Calculated properties

amorphous SiO2 with 4.1×10¹⁴ OH/cm², reaction O-H* + HfI4 → O-HfI3* + HI at a full inhibitor layer of trimethoxy(propyl)silane (bound by Si(nPr)(OMe)3 + H* → SiC5H13O2* + CH4O; 2.8 per nm²), less one molecule per cell,, 1.45 nm² cell, gas at 10 Pa; transition-state theory on HSE06-D3(BJ)//r2SCAN+rVV10 (remark: not checked against measurements; one patch of a glass that a learned potential made; the slab has a lower form; with estimated vibrations); log10 of the net rate per site in s⁻¹, ignoring competing reactions (150 °C): 4.0; log10 of the net rate per site in s⁻¹, ignoring competing reactions (250 °C): 3.9; log10 of the net rate per site in s⁻¹, ignoring competing reactions (350 °C): 3.9